DFT results

lone rhodium adatom at an A step on Rh(111) whose edge has tungsten in every second site
functional: transition-state theory on r2SCAN+rVV10 with PBEsol's prefactor
remark: this method missed its lab check on barriers; the slab's magnetism may be an artefact; the added element's arrangement is assumed
rate per path of descending the step by a hop (25 °C): 310000 s⁻¹
rate per path of descending the step by a hop (100 °C): 7.6e+06 s⁻¹
rate per path of descending the step by a hop (250 °C): 2.9e+08 s⁻¹
rate per path of descending the step by a hop (400 °C): 2.2e+09 s⁻¹

a single Cu adatom at a B step (with a triangular microfacet), with Ti in every second site of its edge, of Cu(111)
functional: transition-state theory on PBEsol
remark: the same calculation in r2SCAN+rVV10 missed its lab check on barriers; the added element's arrangement is assumed
rate per path of descending the step by a hop (25 °C): 16000 s⁻¹
rate per path of descending the step by a hop (100 °C): 730000 s⁻¹
rate per path of descending the step by a hop (250 °C): 5.5e+07 s⁻¹
rate per path of descending the step by a hop (400 °C): 6.1e+08 s⁻¹